Simulation summary

At the hybrid DFT (HSE06) level, Au2Al3 (space group P-3m1) (in the Pt2Al3 lattice) shows a density of states within about 0.2 eV of the Fermi level of 0.192 states/eV per atom. According to r2SCAN+SOC, V2Au (space group C2/m) (-0.8% axial strain in the [001] direction) has a density of states within about 0.2 eV of the Fermi level of 0.945 states/eV per atom, an energy relative to the unstrained cell of 0.328 meV/atom and a uniaxial stress, positive in tension of -0.856 GPa. According to r2SCAN+SOC, Au2In2B (space group Immm) has a density of states within about 0.2 eV of the Fermi level of 0.285 states/eV per atom. At the MS2 level, CsCl-type ruthenium monosilicide (space group Pm-3m) (-1.2% axial strain in the [111] direction) shows a density of states within about 0.2 eV of the Fermi level of 0.116 states/eV per atom. According to WC, Zr2Ti2PbGa (space group I4mm) has a density of states within about 0.2 eV of the Fermi level of 1.054 states/eV per atom, a spin polarisation near the Fermi level of -2.60 % and a largest spin moment on one atom of 0.430 μB. According to hybrid DFT (HSE06), HfSc3Ir2 (space group Fmm2) (in the HfSc3Co2 lattice) has a density of states within about 0.2 eV of the Fermi level of 0.626 states/eV per atom. At the hybrid DFT (HSE06) level, Zr4Cu (space group I4/mmm) (in the Zr4Ag lattice) shows a density of states within about 0.2 eV of the Fermi level of 0.863 states/eV per atom. According to HISS, PdAuAgIn (space group I-4m2) ((100) in-plane biaxial strain of -3.6%) has a density of states within about 0.2 eV of the Fermi level of 0.261 states/eV per atom, a mean Fermi velocity of 13.62 10⁵ m/s, an energy relative to the unstrained cell of 19.65 meV/atom and a mean in-plane stress, positive in tension of -6.032 GPa. According to DFT (PBEsol), ordered Cd1.5Zn0.5In (space group P4/mmm) has a density of states within about 0.2 eV of the Fermi level of 0.371 states/eV per atom, a Drude plasma energy (mean over directions) of 9.240 eV, a Drude plasma energy (in the basal plane) of 9.600 eV, a Drude plasma energy (along c) of 8.474 eV, a resistivity times mean free path, ρλ (mean over directions) of 8.288 10⁻¹⁶ Ω m² and a resistivity times mean free path, ρλ (in the basal plane) of 7.822 10⁻¹⁶ Ω m². At the DFT (r2SCAN) level, LaCuP2 (space group I-4m2) shows a density of states within about 0.2 eV of the Fermi level of 0.196 states/eV per atom and a mean Fermi velocity of 4.823 10⁵ m/s. At the rVV10 level, MgTaI4 (space group R-3m) shows a density of states within about 0.2 eV of the Fermi level of 0.414 states/eV per atom, a shear modulus (Hill average) of 12.06 GPa, a Young's modulus (Hill average) of 30.94 GPa, an elastic constant C11 of 49.60 GPa, an elastic constant C12 of 14.31 GPa and an elastic constant C13 of 13.53 GPa. According to r2SCAN+SOC, TaZrMo2P4 (space group Pmm2) has a density of states within about 0.2 eV of the Fermi level of 0.343 states/eV per atom. At the r2SCAN-L level, LaCd2SnGe (space group I4mm) shows a density of states within about 0.2 eV of the Fermi level of 0.365 states/eV per atom. According to DFT (PBEsol), Y3Zn2 (space group Cmmm) has a density of states within about 0.2 eV of the Fermi level of 1.368 states/eV per atom, a shear modulus (Hill average) of 19.62 GPa, a Young's modulus (Hill average) of 52.16 GPa, a Drude plasma energy (mean over directions) of 3.061 eV, a resistivity times mean free path, ρλ (mean over directions) of 14.58 10⁻¹⁶ Ω m² and a Poisson's ratio (Hill average) of 0.330. According to HSE03, zirconium carbosulfide MAX phase (space group P6_3/mmc) ((10-10) in-plane biaxial strain of -3%) has a density of states within about 0.2 eV of the Fermi level of 0.159 states/eV per atom. According to DFT-LDA, Pd2AgGa (space group I4/mmm) has a density of states within about 0.2 eV of the Fermi level of 0.255 states/eV per atom and a mean Fermi velocity of 9.886 10⁵ m/s.